Simulation summary

* trigonal Au2Bi2Sn (P3m1, #156): LAK density of states within about 0.2 eV of the Fermi energy 0.494 states/eV per atom
* tetragonal CuGaIrZn (I-4m2, #119): r2SCAN+rVV10 density of states within about 0.2 eV of the Fermi energy 0.294 states/eV per atom, average Fermi velocity 7.586 10⁵ m/s
* SrAuAs (P-6m2): r2SCAN (remark: doubtful: the average over energy may be far from the value at the Fermi level itself, and can even change the other way) density of states within about 0.2 eV of the Fermi energy 0.056 states/eV per atom
* tetragonal BaNiP4Pd (I-4m2, #119), under uniaxial strain of -0.5% in the [100] direction: MS0 density of states within about 0.2 eV of the Fermi energy 0.347 states/eV per atom
* monoclinic Mo3W (P2/m, #10): SCAN density of states within about 0.2 eV of the Fermi energy 0.516 states/eV per atom, average Fermi velocity 7.915 10⁵ m/s
* Sn2PSe2 (R-3m): r2SCAN+D3(BJ) density of states within about 0.2 eV of the Fermi energy 0.220 states/eV per atom
* tetragonal AlFeSn (I4mm, #107): SCAN density of states within about 0.2 eV of the Fermi energy 0.173 states/eV per atom, average Fermi velocity 6.406 10⁵ m/s, near-EF spin polarization 96.92 %, largest on-site spin moment 1.312 μB
* tetragonal CuNi2Sn (P4/mmm, #123): OFR2 density of states within about 0.2 eV of the Fermi energy 0.526 states/eV per atom, average Fermi velocity 4.824 10⁵ m/s
* orthorhombic P3SSc4 (Cmmm, #65), (100) in-plane biaxial strain of -0.8%: HSE06 density of states within about 0.2 eV of the Fermi energy 0.176 states/eV per atom
* Nb2MoTe6 (C2/m), +1% biaxial strain in the (100) plane: OFR2 (remark: doubtful) density of states within about 0.2 eV of the Fermi energy 0.328 states/eV per atom
* LaNiSnSi (Cmcm), +3.6% shear strain between [100] and [010]: PBEsol density of states within about 0.2 eV of the Fermi energy 0.407 states/eV per atom, strain energy Es 2.617 meV per atom, σ_shear 1.254 GPa
* tetragonal Al4CoRu2 (P4/mmm, #123): r2SCAN-L density of states within about 0.2 eV of the Fermi energy 0.277 states/eV per atom